Simulation summary

CrAg5P in P4/mmm by MACE-MPA-0 (machine-learned potential) (remark: not the ground state) -> lowest optical phonon at the zone centre (negative if imaginary) 70.07 cm⁻¹
Y2S2Se in R-3m by r²SCAN+D3(BJ) -> lowest optical phonon at the zone centre (negative if imaginary) 66.50 cm⁻¹